Calculated properties

Q: What does DFT-PBE give for PbSrGe₂O₆ (P4/mmm) (remark: without LO-TO splitting)?
A: The top zone-centre optical mode is 635 cm⁻¹.

Task: estimate the DFT-PBEsol result for a free-standing 2D crystal of BiSbSeTe₂ (biaxially strained in plane by +1%) (remark: without LO-TO splitting).
Answer: top zone-centre optical mode 175 cm⁻¹

Task: estimate the DFT-PBEsol result for calcite-type InBO3 (R-3c) (-1% biaxial strain in the (0001) plane) (remark: without LO-TO splitting).
Answer: top zone-centre optical mode 1237 cm⁻¹

Q: What does PET-OMat-S (machine-learned potential) give for Li₃CoF₆ (R3̄) (remark: without LO-TO splitting)?
A: The top zone-centre optical mode is 548 cm⁻¹.

Task: estimate the MACE-MPA-0 (machine-learned potential) result for AsSbSTe₂ (Pm) (remark: without LO-TO splitting).
Answer: top zone-centre optical mode 267 cm⁻¹

Task: estimate the PET-MAD-S 1.6 (machine-learned potential) result for InAlPAs (Pmm2) (remark: without LO-TO splitting).
Answer: top zone-centre optical mode 393 cm⁻¹

Task: estimate the MACE-MPA-0 (machine-learned potential) result for ZnAuInO₄ (R3m) (remark: without LO-TO splitting).
Answer: top zone-centre optical mode 569 cm⁻¹

Q: What does MACE-MPA-0 (machine-learned potential) give for BaZnAsI (Pmm2) (remark: without LO-TO splitting)?
A: The top zone-centre optical mode is 278 cm⁻¹.